Q: What does harmonic transition-state theory on r2SCAN+rVV10//rev-vdW-DF2 give for the reaction C5H6* → C5H5* + H* on the Al-terminated Al3Ta(110) surface (remark: the same calculation in rev-vdW-DF2 missed its lab check on barriers)?
A: The lg(k_fwd/s⁻¹) at 200 °C is 9.3, the lg(k_fwd/s⁻¹) at 300 °C is 10.1, the lg(k_fwd/s⁻¹) at 400 °C is 10.7 and the base-10 logarithm of the reactive sticking coefficient at 300 °C is -0.2.

Q: What does rev-vdW-DF2 give for atomic O adsorbed on Rh(211) precovered with 1.7 hfac per nm² (1.78 nm² cell, hfac: hexafluoroacetylacetonate) (remark: this method missed its lab check on clean surfaces; the search may have missed a lower arrangement of the layer; the clean surface's cell may differ in width)?
A: The weakening of adsorption relative to the clean surface (positive if weaker) is 0.03 eV.

Q: What does r2SCAN on r2SCAN+rVV10 geometries give for a Cl atom (in C3H7Cl2Si; bonded to Si; accepting an H bond from O) of reacted Si(nPr)Cl3 (split into C3H7Cl2Si (on Hf and O) and Cl (on Hf)) on hydroxylated monoclinic HfO2(-111), with 2.3 terminal OH and 2.3 bridging OH per nm² (coverage 0.76 per nm²) (remark: other products may be lower)?
A: The ground-state q_Bader(Cl) is -0.76 e, the final-state partial charge on Cl from Bader analysis, including the charge of the core hole is 0.01 e and the Bader electrons gained by the adsorbate upon core-hole creation (overestimates the charge transfer) is 0.14.

Task: estimate the r2SCAN with semicore states result for an O atom (bonded to 3 Ga at 1.85 to 1.94 Å) in amorphous In-Ga-Zn-O (In:Ga:Zn = 1:4:1) (non-defective cell, melt-quench realization 1) (remark: such values missed their lab check; a learned potential made the glass).
Answer: NQCC C_Q for ¹⁷O 5.08 MHz

Q: What does r2SCAN+rVV10 give for the reaction [C5H7O2]* + MoCp2H2 → H* + [C5H7O2]MoH(C5H5)2 (MoCp2H2 = bis(cyclopentadienyl)dihydridomolybdenum) at a full inhibitor layer of acetylacetone (enol) (bound by Hacac + OH* → C5H7O2* + H2O; 3.6 per nm²) on amorphous Al2O3 surface bearing 7.2 OH groups per nm² (1.11 nm² surface unit cell) (remark: not checked against measurements; from a constrained structure, not a true saddle; one patch of a glass that a learned potential made; the slab has a lower form)?
A: The apparent activation energy relative to the separated reactants is 8.14 eV and the energy barrier with respect to the adsorbed state is 8.78 eV.

Task: estimate the optB88-vdW//rev-vdW-DF2 result for the cyclo[CH(SiCl3)CHCHCHCH] ring on the Ru/Si termination of CsCl-type RuSi(110) (remark: the same calculation in rev-vdW-DF2 missed its lab check on binding energies).
Answer: harmonic ΔG_ads at 200 °C, 10 Pa 0.15 eV, harmonic ΔG_ads at 300 °C, 10 Pa 0.45 eV and harmonic ΔG_ads at 400 °C, 10 Pa 0.75 eV

Q: What does a collision-limit estimate on CCSD(T)//PBE0-D3(BJ) give for the gas-phase reaction In(CF3)Cl2 → In(CF3)Cl + Cl (remark: not checked against measurements)?
A: The upper-bound log10 k(p→∞) at 200 °C, with k in s⁻¹ is -23.2, the upper-bound log10 k(p→∞) at 300 °C, with k in s⁻¹ is -16.2 and the upper-bound log10 k(p→∞) at 400 °C, with k in s⁻¹ is -11.3.

Q: What does r2SCAN+rVV10 give for P42/nmc tetragonal Hf0.5Zr0.5O2, Nd on 18.8% of cation sites, compensating O vacancies on 4.69% of O sites (zero stress, one Hf13Zr13Nd6O61 special quasirandom structure (SQS)) (remark: the tetragonal cell is distorted, and is tetragonal only on average; the cell is held, and may deform if free; nearer to cubic than to tetragonal)?
A: The effective infrared-active mode frequency is 237 1/cm.

Q: What does ωB97M-V//ωB97X-D3(BJ) give for the fragmentation of gaseous VO2(OH)⁺ to VO(OH)⁺ and a neutral O atom (remark: not checked against measurements; unsure, as CCSD(T) disagrees; the double hybrid and the other functionals disagree)?
A: The 0 K dissociation energy is 2.75 eV.

Q: What does r²SCAN give for an ordered substitutional alloy with Sn occupying 1/32 of the Si sites in Si (elemental silicon) (#227) (neutral Si31Sn supercell, space group I-43m, uniaxial tension along [111], all other stress components relaxed)?
A: The strain energy at 1% tensile strain is 1.2 meV/atom, the strain energy at 2.5% tensile strain is 7.3 meV/atom, the strain energy at 5% tensile strain is 28.5 meV/atom, the strain energy at 7.5% tensile strain is 62.0 meV/atom, the strain energy at 10% tensile strain is 106.2 meV/atom and the strain energy at 12.5% tensile strain is 159.2 meV/atom.

Task: estimate the dielectric-dependent range-separated hybrid r2SCAN result for O on As's site in free-standing monolayer arsenene (buckled honeycomb).
Answer: charge state with the lowest formation energy at midgap E_F 0.00 e, highest accessible stable charge state q 1 e and lower end of the range of stable charges -1 e

Task: estimate the GGA-PBEsol result for perovskite SrTiO3 with 4 La for Sr and 4 Al for Ti in 8 formula units (one quasi-random cell, stress-free, space group Cc, pseudocubic axes a ≤ b ≤ c) (remark: not checked against measurements; omits the quantum motion that keeps real SrTiO3 non-polar; includes local shifts around the defects).
Answer: average polar displacement of Ti along a 0.009 Å, b component of the average Ti polar displacement 0.015 Å, site-averaged Ti polar displacement δ_c 0.015 Å and ionic polarization calculated from formal charges 1.4 μC/cm²